Calculated properties

crystal & system & theory & remark & areal density of contacts from the film's O to the electrode's Al [per nm²] & shortest length of contacts from the film's O to the electrode's Al [Å] & mean length of contacts from the film's O to the electrode's Al [Å] & areal density of contacts from the film's O to the electrode's Ru [per nm²] & shortest length of contacts from the film's O to the electrode's Ru [Å] & mean length of contacts from the film's O to the electrode's Ru [Å] \\
\hline
shorted capacitor of monoclinic (P21/c) Hf0.5Zr0.5O2 (001) between RuAl(110) electrodes & 8 cation planes thick, ordered alloy, clamped to the polar phase's lattice, twofold axis a along the polar phase's long axis, CsCl-type RuAl strained to fit the film, abrupt single-domain model, at the wider of its two interfaces & r2SCAN+rVV10 & not checked against measurements & 5.0 & 1.81 & 1.87 & 7.6 & 2.17 & 2.25 \\